First-principles data

Q: What does rev-vdW-DF2 give for PbZrSe2S in Cm?
A: The energy of mixing from PbZrS3 and PbZrSe3 in the R3m structure is -12.93 meV/atom.

Q: What does PBE give for PbZrSeS2 in Pm (remark: doubtful: it includes the strain energy of another functional's geometry)?
A: The energy of mixing from PbZrS3 and PbZrSe3 in the R3m structure is -5.020 meV/atom.

Q: What does rev-vdW-DF2 give for Pb2Zr2Se5S in Pm?
A: The energy of mixing from PbZrS3 and PbZrSe3 in the R3m structure is -6.210 meV/atom.